Computed values

[r2SCAN meta-GGA] pyrite-type FeF2, neutral vacancy on the F sublattice (V_{F}), periodic cell with 24 atoms: net magnetic moment of the simulation cell (spin only) = 31 μ_B, maximum spin magnetic moment on a single atom = 3.708 μ_B
[r2SCAN meta-GGA] InAl7N8 (Cm), neutral N interstitial, 32-atom cell: net magnetic moment of the simulation cell (spin only) = 1 μ_B, maximum spin magnetic moment on a single atom = 0.399 μ_B
[r2SCAN+rVV10] GeSe2 (#122), Bi on the Se site (Bi_{Se}), 1 out of 32: net magnetic moment of the simulation cell (spin only) = 1 μ_B, maximum spin magnetic moment on a single atom = 0.333 μ_B
[DFT-LDA] Sc2BiSbTe6 (#8), neutral native Sc interstitial (Sc_{i}), periodic cell with 30 atoms (remark: doubtful): net magnetic moment of the simulation cell (spin only) = 0.013 μ_B, maximum spin magnetic moment on a single atom = 0.001 μ_B
[mTASK] 3R-AgInO2, Ta on the Ag site (Ta_{Ag}), 1 out of 7: net magnetic moment of the simulation cell (spin only) = 2.074 μ_B, maximum spin magnetic moment on a single atom = 1.450 μ_B
[DFT-LDA] BN (#187), Au on the B site (Au_{B}) (site 1 of 2), 12.5% Au-doped (remark: doubtful): net magnetic moment of the simulation cell (spin only) = 0.389 μ_B, maximum spin magnetic moment on a single atom = 0.094 μ_B
[HSE06 hybrid DFT] titanium manganese telluride Ti2MnTe6 (#164), neutral antisite Mn on the Ti sublattice (Mn_{Ti}), periodic cell with 36 atoms: net magnetic moment of the simulation cell (spin only) = 16.56 μ_B, maximum spin magnetic moment on a single atom = 4.099 μ_B
[r2SCAN meta-GGA] columbite TiO2, Ag on the Ti site (Ag_{Ti}), 25% Ag-doped: net magnetic moment of the simulation cell (spin only) = 0.950 μ_B, maximum spin magnetic moment on a single atom = 0.328 μ_B
[r2SCAN+rVV10] barium niobium oxide Ba5Nb4O15 (#164), Co on the Nb site (Co_{Nb}) (3-fold site), 1 out of 4: net magnetic moment of the simulation cell (spin only) = 4 μ_B, maximum spin magnetic moment on a single atom = 2.461 μ_B
[DFT (PBEsol)] sodium calcium aluminum arsenide Na3Ca3AlAs4 (#186), Si on the As site (Si_{As}) (4-fold site), 1 out of 16 (remark: doubtful: the moment doesn't fit the electron count, so bands are partly filled on this k-mesh): net magnetic moment of the simulation cell (spin only) = 0.889 μ_B, maximum spin magnetic moment on a single atom = 0.198 μ_B
[r2SCAN meta-GGA] LiBaOH (#129), neutral vacancy on the H sublattice (V_{H}), periodic cell with 32 atoms: net magnetic moment of the simulation cell (spin only) = 1 μ_B, maximum spin magnetic moment on a single atom = 0.016 μ_B
[DFT (PBEsol)] Cs2AgAuCl2Br4 (#139), S on the Cl site (S_{Cl}), 1 out of 8 (remark: doubtful: the moment doesn't fit the electron count, so bands are partly filled on this k-mesh): net magnetic moment of the simulation cell (spin only) = 0.500 μ_B, maximum spin magnetic moment on a single atom = 0.346 μ_B
[r2SCAN+rVV10] NaCuZr2F11 (P-1), neutral F vacancy (site 3 of 6), 30-atom cell: net magnetic moment of the simulation cell (spin only) = 1 μ_B, maximum spin magnetic moment on a single atom = 0.510 μ_B
[DFT-LDA] lanthanum manganese fluoride LaMnF5 (#15), Sc on the La site (Sc_{La}), 1 out of 4 (remark: not the ground state): net magnetic moment of the simulation cell (spin only) = 20 μ_B, maximum spin magnetic moment on a single atom = 4.860 μ_B
[r2SCAN meta-GGA] sodium lanthanum ruthenium oxide NaLa2RuO6 (#14), Sr on the La site (Sr_{La}), 1 out of 8 (remark: not the ground state): net magnetic moment of the simulation cell (spin only) = 11 μ_B, maximum spin magnetic moment on a single atom = 1.642 μ_B
[r2SCAN meta-GGA] scandium indium manganese oxide ScInMn2O6 (#146), Ga on the In site (Ga_{In}), 1 out of 4: net magnetic moment of the simulation cell (spin only) = 32 μ_B, maximum spin magnetic moment on a single atom = 4.020 μ_B
[BEEF-vdW] KGaPo2 (#140), Pb on the Ga site (Pb_{Ga}), 1 out of 8 (remark: doubtful): net magnetic moment of the simulation cell (spin only) = 0.486 μ_B, maximum spin magnetic moment on a single atom = 0.038 μ_B
[r2SCAN meta-GGA] Te4O9 (#148), Ir on the Te site (Ir_{Te}) (6-fold site), 1 out of 16: net magnetic moment of the simulation cell (spin only) = 3 μ_B, maximum spin magnetic moment on a single atom = 1.214 μ_B
[r2SCAN+rVV10] Rb2NiBr4Cl2 (#139), Co on the Ni site (Co_{Ni}), 1 out of 4: net magnetic moment of the simulation cell (spin only) = 1.053 μ_B, maximum spin magnetic moment on a single atom = 1.099 μ_B
[DFT (PBEsol)] sodium indium gallium iodide NaIn2GaI4 (#10), neutral vacancy on the I sublattice (V_{I}) (next to 1 Ga, 3 In and 2 Na), periodic cell with 32 atoms: net magnetic moment of the simulation cell (spin only) = 0.999 μ_B, maximum spin magnetic moment on a single atom = 0.139 μ_B
[mBEEF] yttrium palladium arsenide YPdAs (#157), neutral vacancy on the As sublattice (V_{As}) (next to 3 Pd and 6 Y), periodic cell with 27 atoms (remark: doubtful: the moment doesn't fit the electron count, so bands are partly filled on this k-mesh): net magnetic moment of the simulation cell (spin only) = 0.533 μ_B, maximum spin magnetic moment on a single atom = 0.039 μ_B
[r2SCAN meta-GGA] lanthanum iridium oxide LaIrO4 (#14), Co on the Ir site (Co_{Ir}), 1 out of 4: net magnetic moment of the simulation cell (spin only) = 0.018 μ_B, maximum spin magnetic moment on a single atom = 2.735 μ_B
[SOGGA] lithium strontium selenide Li2SrSe2 (#164), neutral vacancy on the Sr sublattice (V_{Sr}), periodic cell with 30 atoms (remark: doubtful: the moment doesn't fit the electron count, so bands are partly filled on this k-mesh): net magnetic moment of the simulation cell (spin only) = 0.501 μ_B, maximum spin magnetic moment on a single atom = 0.041 μ_B
[r2SCAN+D3(BJ)] stannite Cu2HgSnTe4, vanadium on the Hg site, 1 out of 4 (remark: doubtful: the moment doesn't fit the electron count, so bands are partly filled on this k-mesh): net magnetic moment of the simulation cell (spin only) = 2.635 μ_B, maximum spin magnetic moment on a single atom = 2.468 μ_B
[TASK] manganese telluride MnTe (#119), Bi on the Te site (Bi_{Te}), 1 out of 16 (remark: doubtful): net magnetic moment of the simulation cell (spin only) = 1 μ_B
[r2SCAN meta-GGA] Nb-Mn-Ir compound Nb2Mn3Ir (#194), neutral vacancy on the Mn sublattice (V_{Mn}), periodic cell with 36 atoms (remark: doubtful: the moment doesn't fit the electron count, so bands are partly filled on this k-mesh): net magnetic moment of the simulation cell (spin only) = 14.14 μ_B, maximum spin magnetic moment on a single atom = 2.829 μ_B
[DFT (PBEsol)] sodium uranium oxide Na2UO4 (#55), Mg on the Na site (Mg_{Na}), 1 out of 8: net magnetic moment of the simulation cell (spin only) = 1 μ_B, maximum spin magnetic moment on a single atom = 0.199 μ_B
[WC] Ba-Pd-Ag-In compound BaPdAg2In4 (#166), Fe on the Pd site (Fe_{Pd}), 1 out of 4 (remark: doubtful): net magnetic moment of the simulation cell (spin only) = 2.044 μ_B
[r2SCAN+rVV10] strontium gallium aluminum sulfide SrGaAlS4 (#125), Hg on the Al site (Hg_{Al}), 1 out of 4: net magnetic moment of the simulation cell (spin only) = 1 μ_B, maximum spin magnetic moment on a single atom = 0.134 μ_B
[r2SCAN meta-GGA] gadolinium zinc oxide Gd2ZnO4 (#12), Al on the Zn site (Al_{Zn}), 1 out of 4: net magnetic moment of the simulation cell (spin only) = 57 μ_B, maximum spin magnetic moment on a single atom = 6.923 μ_B
[rVV10] tin sulfide SnS2 (#166), B on the Sn site (B_{Sn}) (site 1 of 2), 1 out of 12: net magnetic moment of the simulation cell (spin only) = 1 μ_B, maximum spin magnetic moment on a single atom = 0.317 μ_B
[DFT (PBEsol)] FePO4 (C2), Ge substituting for P, 1 in 4 (remark: doubtful): net magnetic moment of the simulation cell (spin only) = 0.113 μ_B, maximum spin magnetic moment on a single atom = 3.633 μ_B